At the optB88-vdW level, a nanosheet of monoclinic Mo2WS3Se3 [Cm] (2 layers) (remark: doubtful) shows an electron affinity χ of 4.42 eV.
According to PBEsol, the (11-20) surface of GaAlN2 [R-3m] (7.3 Å film) has an electron affinity χ of 4.53 eV.
At the WC level, a nanosheet of PbO shows an electron affinity χ of 2.03 eV.
According to PBE+D3(BJ), a nanosheet of orthorhombic GaTeCl [Pnnm] (3 layers) has an electron affinity χ of 4.33 eV.
According to r²SCAN+D3(BJ)-ATM, the rhombohedral ordered In0.8Ga0.2P (11-20) surface [R3m] (6.1 Å film) has an electron affinity χ of 4.57 eV.
At the HSE06 level, the rhombohedral HgCdSSe (11-20) surface [R3m] (4.3 Å film) shows an electron affinity χ of 3.87 eV.
At the revPBE+D3(BJ) level, the orthorhombic Hg2CdTe3 (010) surface [Imm2] (20.8 Å film) shows an electron affinity χ of 4.28 eV.
According to r²SCAN+rVV10, the tetragonal Bi2O2Se (101) surface [I4/mmm] (11.1 Å film) has an electron affinity χ of 3.05 eV.